Computed values

crystal  system  functional  remark  result
slab model of the monoclinic ZrO2 (-111) surface (P21/c, free-standing, 5 cation layers)  H2O adsorbed on both faces, 6 per 44 Å² on each  r2SCAN on r2SCAN+rVV10 geometries  the same calculation in r2SCAN+rVV10 missed its lab check  surface energy per unit area (mean of both faces, relative to the crystal and free H2O at 0 K) -0.9 J m⁻²; adsorption energy per H2O relative to the bare film (negative if favorable) -0.925 eV
slab model of the monoclinic HfO2 (111) surface (P21/c, free-standing, 3 cation layers)  pristine surface  PBEsol on r2SCAN+rVV10 geometries  not checked against measurements  surface energy per unit area (mean of both faces) 1.4 J m⁻²; ΔE vs. bulk monoclinic (P21/c) 699.3 meV per cation; absolute electrostatic potential energy difference between the vacuum regions on either side of the slab 0.00 eV